Computed values

Crystal, System, Method, Remark, Static permittivity perpendicular to c (at fixed strain), Static permittivity along c (at fixed strain)
wurtzite AlN with Sc on 29.2% of the cation sites, "stress-free, one quasi-random Al34Sc14N48 cell", r²SCAN, -, 9.28, 12.30
"zinc- and germanium-codoped wurtzite AlN, with 12.5% and 12.5% of cation sites occupied, respectively", "zero stress, one Al36Zn6Ge6N48 special quasirandom structure (SQS)", r2SCAN+rVV10, -, 8.50, 9.76
wurtzite Al0.67Sc0.33N with substitutional Mg (8.33% of cations) and substitutional O (8.33% of anions), "zero stress, one Al28Sc16Mg4N44O4 special quasirandom structure (SQS)", r²SCAN, -, 9.32, 14.18
wurtzite AlN with Zn on 33.3% of the cation sites and V on 16.7% of the cation sites, "stress-free, one quasi-random Al24Zn16V8N48 cell", HSE06, -, 11.90, 14.48
scandium-doped wurtzite GaN (41.7% of cation sites), "(0001) film, 0% biaxial strain, one Ga28Sc20N48 SQS", LDA, not checked against measurements, 11.19, 14.26
hafnium-doped wurtzite Al0.75Sc0.25N (6.25% of the cation sites) with 2.08% compensating cation vacancies, "(0001) film, -1% biaxial strain, one Al32Sc12Hf3N48 SQS", LDA, not checked against measurements, 9.75, 15.10
yttrium-doped wurtzite Al0.67Sc0.33N (8.33% of cation sites), "(0001) film, -3% biaxial strain, one Al28Sc16Y4N48 SQS", r²SCAN, not checked against measurements, 9.98, 12.38
boron-doped wurtzite GaN (25% of cation sites), "zero stress, one Ga36B12N48 special quasirandom structure (SQS)", r²SCAN, not checked against measurements, 10.06, 12.25
"zinc- and niobium-codoped wurtzite GaN, with 8.33% and 4.17% of cation sites occupied, respectively", "zero stress, one Ga42Zn4Nb2N48 special quasirandom structure (SQS)", LDA, not checked against measurements, 10.48, 11.69
"calcium- and titanium-codoped wurtzite AlN, with 16.7% and 16.7% of cation sites occupied, respectively", "(0001) film, +1% biaxial strain, one Al32Ca8Ti8N48 SQS", r²SCAN, not checked against measurements, 10.40, 13.09
boron-doped wurtzite AlN (4.17% of cation sites), "(0001) film, +3% biaxial strain, one Al46B2N48 SQS", PBEsol, not checked against measurements, 9.17, 10.68
wurtzite GaN with Ca on 4.17% of the cation sites and Nb on 2.08% of the cation sites, "stress-free, one quasi-random Ga45Ca2NbN48 cell", r2SCAN+rVV10, not checked against measurements, 10.03, 11.23
wurtzite Al0.75Sc0.25N with B on 12.5% of the cation sites, "stress-free, one quasi-random Al30Sc12B6N48 cell", HSE06, -, 10.34, 13.82
boron-doped wurtzite Al0.75Sc0.25N (8.33% of cation sites), "(0001) film, +3% biaxial strain, one Al32Sc12B4N48 SQS", LDA, not checked against measurements, 10.52, 15.50
"zinc- and hafnium-codoped wurtzite GaN, with 8.33% and 8.33% of cation sites occupied, respectively", "(0001) film, -2% biaxial strain, one Ga40Zn4Hf4N48 SQS", r2SCAN+rVV10, not checked against measurements, 9.68, 11.60
indium-doped wurtzite Ga0.75Sc0.25N (2.08% of cation sites), "zero stress, one Ga35Sc12InN48 special quasirandom structure (SQS)", r²SCAN, not checked against measurements, 10.51, 12.60
indium-doped wurtzite GaN (8.33% of cation sites), "(0001) film, -1% biaxial strain, one Ga44In4N48 SQS", PBEsol, not checked against measurements, 10.15, 11.42
wurtzite Al0.75Sc0.25N with La on 16.7% of the cation sites, "(0001) film at -1% biaxial strain, one quasi-random Al28Sc12La8N48 cell", r2SCAN+rVV10, not checked against measurements, 12.75, 15.67
gallium-doped wurtzite Al0.75Sc0.25N (8.33% of cation sites), "(0001) film, -3% biaxial strain, one Al32Sc12Ga4N48 SQS", r²SCAN, not checked against measurements, 8.93, 10.69
wurtzite AlN with B on 2.08% of the cation sites, "stress-free, one quasi-random Al47BN48 cell", r²SCAN, -, 7.90, 9.26
wurtzite GaN with Ti on 12.5% of the cation sites and compensating vacancies on 4.17% of the cation sites, "stress-free, one quasi-random Ga40Ti6N48 cell", r2SCAN+rVV10, not checked against measurements, 10.31, 11.49
"wurtzite AlN doped with Y (25% of all cation sites), with the dopants restricted to alternating c-planes", "no external stress, supercell composition Al36Y12N48", r²SCAN, -, 10.22, 10.54
"magnesium- and titanium-codoped wurtzite GaN, with 12.5% and 12.5% of cation sites occupied, respectively", "zero stress, one Ga36Mg6Ti6N48 special quasirandom structure (SQS)", LDA, not checked against measurements, 10.85, 12.71
"magnesium- and zirconium-codoped wurtzite GaN, with 16.7% and 16.7% of cation sites occupied, respectively", "zero stress, one Ga32Mg8Zr8N48 special quasirandom structure (SQS)", HSE06, not checked against measurements, 10.40, 13.20